First-principles data

KRbAsOF5 (Imm2); revTPSS (remark: doubtful: it includes the strain energy of another functional's geometry); energy of mixing from Rb2AsOF5 and K2AsOF5 in the I4mm structure 2.576 meV/atom